L10 NiPt, Ni-site Al, site fraction 1/16
functional: r2SCAN
DOS within ~0.4 eV of EF: 0.989 states/eV per atom
DOS spin polarization near EF: -59.82 %
net spin magnetic moment per cell: 19 μ_B
largest local spin magnetic moment μ_spin: 1.003 μ_B

iridium indium selenide Ir4InSe8 [I-4m2], neutral In-on-Se antisite defect (3-fold site), simulation box of 26 atoms
functional: r²SCAN+SOC
DOS within ~0.4 eV of EF: 0.228 states/eV per atom

Hf4InGeN2 [P-6m2], neutral vacant In site, 32-atom supercell, referenced to the pure elements
functional: LDA
remark: doubtful: it includes the strain energy of another functional's geometry
formation enthalpy: 2.81 eV

Ge6S3SeTe2 [Pm], neutral Te-on-Se antisite defect, simulation box of 48 atoms
functional: HSE06
theoretical widest gap in the density of states around EF: 0.710 eV
theoretical energy of the lowest unoccupied state relative to the highest occupied state: 0.710 eV